At the r2SCAN+rVV10//rev-vdW-DF2 level, C2H2 on Si-terminated MnP-type RhSi(011), axes b < a < c (remark: the same calculation in rev-vdW-DF2 missed its lab check on binding energies) shows a G_ads (harmonic), 10 Pa, 200 °C of -1.10 eV, a G_ads (harmonic), 10 Pa, 300 °C of -0.84 eV and a G_ads (harmonic), 10 Pa, 400 °C of -0.58 eV.

At the rev-vdW-DF2 level, Co(EtCp)2 adsorbed on Co(0001) (remark: this method missed its lab check on binding energies) shows a G_ads (harmonic), 10 Pa, 200 °C of -0.32 eV, a G_ads (harmonic), 10 Pa, 300 °C of -0.01 eV and a G_ads (harmonic), 10 Pa, 400 °C of 0.30 eV.

At the optB88-vdW//rev-vdW-DF2 level, Ru(Me-amd)2(CO)2 adsorbed on Ru(0001) (Me-amd: N,N'-dimethylacetamidinate) (remark: the same calculation in rev-vdW-DF2 missed its lab check on binding energies) shows a G_ads (harmonic), 10 Pa, 200 °C of -1.61 eV, a G_ads (harmonic), 10 Pa, 300 °C of -1.20 eV and a G_ads (harmonic), 10 Pa, 400 °C of -0.80 eV.

At the r2SCAN+rVV10//rev-vdW-DF2 level, CO2 on (010)-oriented NiSi with a mixed Ni/Si terminating layer (crystal axes chosen so that b < a < c) (remark: the same calculation in rev-vdW-DF2 missed its lab check on binding energies) shows a G_ads (harmonic), 10 Pa, 200 °C of -0.16 eV, a G_ads (harmonic), 10 Pa, 300 °C of 0.08 eV and a G_ads (harmonic), 10 Pa, 400 °C of 0.31 eV.

At the optB88-vdW//rev-vdW-DF2 level, Al(acac)(CH3)2 adsorbed on Al/Ir-terminated IrAl(110) (acac: acetylacetonate) (remark: the same calculation in rev-vdW-DF2 missed its lab check on binding energies; a bond is so stretched that an adsorbate may be little more than its pieces) shows a G_ads (harmonic), 10 Pa, 200 °C of -0.01 eV, a G_ads (harmonic), 10 Pa, 300 °C of 0.37 eV and a G_ads (harmonic), 10 Pa, 400 °C of 0.74 eV.

According to RPBE//rev-vdW-DF2, RhF5* on Al/Rh-terminated RhAl(110) (remark: the same calculation in rev-vdW-DF2 missed its lab check on binding energies) has a G_ads (harmonic), 10 Pa, 200 °C of -4.77 eV, a G_ads (harmonic), 10 Pa, 300 °C of -4.51 eV and a G_ads (harmonic), 10 Pa, 400 °C of -4.26 eV.

At the RPBE//rev-vdW-DF2 level, adsorbed Al(CH3CH(CH2)CH3)Br2 on the Al-terminated (110) facet of Al3Ta (remark: the same calculation in rev-vdW-DF2 missed its lab check on binding energies) shows a G_ads (harmonic), 10 Pa, 200 °C of 0.45 eV, a G_ads (harmonic), 10 Pa, 300 °C of 0.74 eV and a G_ads (harmonic), 10 Pa, 400 °C of 1.03 eV.

According to r2SCAN+rVV10//rev-vdW-DF2, MoO2F2 adsorbed on Mo(110) (remark: the same calculation in rev-vdW-DF2 missed its lab check on binding energies) has a G_ads (harmonic), 10 Pa, 200 °C of -3.17 eV, a G_ads (harmonic), 10 Pa, 300 °C of -2.89 eV and a G_ads (harmonic), 10 Pa, 400 °C of -2.62 eV.